Q: What does r2SCAN+rVV10 give for the (100) facet of Sr₈ON₄ (F-43m)?
A: The WF is 2.74 eV.

Task: estimate the r2SCAN result for the (210) facet of Mn₂C (Pnnm).
Answer: WF 4.15 eV

Q: What does r2SCAN give for the (110) facet of TaPd₂ (I4/mmm)?
A: The WF is 4.81 eV.

Q: What does r2SCAN give for the (010) surface of W2GaGeSi2 (Aem2)?
A: The WF is 4.25 eV.

Task: estimate the r2SCAN+rVV10 result for the (100) facet of MgAgAs-type PrNiBi (spin-unpolarized).
Answer: WF 3.41 eV

Task: estimate the r2SCAN result for the (110) facet of AcNi₂B₂C (I4/mmm) (spin-unpolarized).
Answer: WF 3.22 eV

Task: estimate the r2SCAN+rVV10 result for the (010) surface of Ba4InO (Cmcm).
Answer: WF 2.30 eV

Task: estimate the r2SCAN result for the (121) facet of LiCu₃ (Pmmn).
Answer: WF 3.90 eV